DFT results

SrBePH [P3m1, No. 156] by r2SCAN meta-GGA => volume 15 Å³ per atom